Calculated properties

Task: estimate the DD-PBE0 on HSE06 geometries result for the Zr_Hf-Ti_Hf complex in polar orthorhombic HfO2 (space group Pca21) (charge -2, spin 1, about C1 symmetry, nucleus: O with 3 Hf at 2.11 to 2.17 Å and 1 Ti at 2.19 Å, 2.19 Å from the atom with the most spin) (remark: the electron may be partly the host's own).
Answer: a_iso(¹⁷O) 2.09 MHz, A_dip(¹⁷O) (A∥ = A_iso + 2A_dip) 0.51 MHz, nuclear quadrupole coupling constant of ¹⁷O -1.38 MHz and atomic spin population (Voronoi partitioning) 0.032 electrons